First-principles data

With r²SCAN+rVV10, we obtain for the etch step NF3(g) → F (on 2 Zn) + NF2 (on 1 O) (NF3 breaking its N-F bond) on amorphous-phase InGaZnO₄ with a clean, unfunctionalized surface (1.16 nm² cell) (remark: one patch of a glass that a learned potential made) a Δμ_z per cell (surface with adsorbed products − initial surface, z pointing out of the surface) of -0.07 e Å. With r²SCAN+rVV10, we obtain for the etch step (*Si)2(*SiH)Si(NH2) + H2O(g) → (*Si)2Si(NH2)(OH) + *SiH2 (H2O breaking the Si-Si dimer bond) on Si(100)-(2×1), with one NH2 and one H on each dimer, and every NH2 on the same side of the row (1.18 nm² cell) a post-reaction outward dipole of the simulation cell minus that of the pre-reaction surface (any gas-phase product excluded) of 0.06 e Å. Calculations on the etch step (*O)3Si(OH) + HF(g) + H2O(g) → (*O)2SiF(OH) + *OH + H2O(g) (HF breaking the Si-O back bond, with H2O as the proton's relay) on noncrystalline SiO₂ with a mixed termination of Me3SiO (2.1 per nm²) and OH (2.1 per nm²) (at the Si that starts bonded to O at 1.60, O at 1.61, O at 1.62 and O at 1.65 Å, whose 1.61 Å bond breaks, 1.45 nm² cell) with r²SCAN+rVV10 (remark: one patch of a glass that a learned potential made; one site of one small amorphous model) yield a post-reaction outward dipole of the simulation cell minus that of the pre-reaction surface (any gas-phase product excluded) of 0.06 e Å. Calculations on the etch step (*Ge)(*GeH)2Ge• + CH3Cl(g) → (*Ge)(*GeH)2GeCl + CH3(g) (the dangling bond taking Cl from CH3Cl) on (110) surface of germanium with every outermost atom terminated by a single hydrogen atom (1.36 nm² cell) with r²SCAN+rVV10 yield an out-of-plane dipole change per cell at the transition state (relative to the surface before reaction, positive outwards) of 0.12 e Å, a partial atomic charge (Hirshfeld) of the reacting Ge in the transition structure of 0.06 e, a partial atomic charge (Hirshfeld) of the reacting C in the transition structure of -0.09 e, a partial atomic charge (Hirshfeld) of the reacting Cl in the transition structure of -0.08 e and a post-reaction outward dipole of the simulation cell minus that of the pre-reaction surface (any gas-phase product excluded) of -0.15 e Å. Calculations on the reaction CH3* → CH2* + H* (decomposition of an adsorbed fragment; the group's H moves to a surface C atom that is bonded to its site) at two bonded surface atoms (C-CH3 and bare C) on diamond(110) surface, elsewhere covered by H (1.07 nm² cell) with r²SCAN+rVV10 yield a surface-normal dipole of the simulation cell at the TS minus that of the surface before reaction (positive outwards) of -0.03 e Å and a change in the outward cell dipole on forming the adsorbed products, relative to the surface before the step of 0.01 e Å. With r²SCAN+rVV10, we obtain for the etch step *Mg + *OH + HI(g) → *Mg-I + H2O(g) (HI turning OH into H2O) on hydroxylated MgO(111) with 13.1 μ-OH per nm² (0.91 nm² cell) a post-reaction outward dipole of the simulation cell minus that of the pre-reaction surface (any gas-phase product excluded) of -1.01 e Å. Calculations on the etch step SF6(g) → 2 F (each on 1 Si) + SF4 (on 1 Ge), where the SF4 is held only through its F, with no bond from its S to the surface (SF6 breaking its S-F bond) on bare Si₀.₅Ge₀.₅(100) with buckled dimers (p(2×2)) (1.22 nm² cell) with r²SCAN+rVV10 (remark: one random arrangement of the alloy) yield an out-of-plane dipole change per cell at the transition state (relative to the surface before reaction, positive outwards) of 0.22 e Å, a partial atomic charge (Hirshfeld) of the reacting Ge in the transition structure of -0.09 e, a partial atomic charge (Hirshfeld) of the reacting Si in the transition structure of 0.10 e, a partial atomic charge (Hirshfeld) of the reacting S in the transition structure of 0.63 e, a partial atomic charge (Hirshfeld) of the reacting F in the transition structure of -0.10 e and a Δμ_z per cell (surface with adsorbed products − initial surface, z pointing out of the surface) of 0.35 e Å. With r²SCAN+rVV10, we obtain for the reaction O-H* + SiH3Me → O-SiH2Me* + H2 (first ligand exchange) on hydroxylated monoclinic-phase HfO₂(-111) at 2.3 terminal plus 2.3 bridging OH per nm² (1.31 nm² cell) a difference in surface-normal dipole per cell, reacted surface without any gaseous product minus the step's starting surface (positive towards the vacuum) of 0.05 e Å. With r²SCAN+rVV10, we obtain for the etch step *Al + *NH + HF(g) + HF(g) → *Al-F + *NH-H + HF(g) (HF splitting its H-F bond over Al and NH, with a second HF as the proton's relay) on AlN(10-10) surface with one NH₂ on every surface Al atom and one H on every surface N atom (0.93 nm² cell) (remark: other bonds change too; the saddle covers only a later part of the step) an out-of-plane dipole change per cell at the transition state (relative to the surface before reaction, positive outwards) of -0.05 e Å. With r²SCAN+rVV10, we obtain for the reaction NH3 → NH2* + H* (dissociative adsorption) on monolayer h-BN (1.35 nm² cell) a change in the outward cell dipole on forming the adsorbed products, relative to the surface before the step of 0.06 e Å. With r²SCAN+rVV10, we obtain for the reaction C2H5* + H* → C2H6(g) (recombinative desorption) at the two atoms of one dimer (Ga-C2H5 and P-H) on otherwise clean GaP(001) with the 2×4 mixed-dimer reconstruction (2.36 nm² cell) (remark: the surface rearranged as it relaxed) a surface-normal dipole of the simulation cell at the TS minus that of the surface before reaction (positive outwards) of 0.05 e Å and a difference in surface-normal dipole per cell, reacted surface without any gaseous product minus the step's starting surface (positive towards the vacuum) of -0.13 e Å. Calculations on the etch step (*N)2(*NH)Si(CH3) + H2O(g) → (*N)2(*NH)Si(OH) + CH4(g) (H2O replacing CH3) on β-Si₃N₄(0001) slab capped with 6.0 NH₂/nm² and 6.0 NH/nm² (1.50 nm² cell) with r²SCAN+rVV10 (remark: the saddle may be that of another motion) yield an out-of-plane dipole change per cell at the transition state (relative to the surface before reaction, positive outwards) of -0.75 e Å.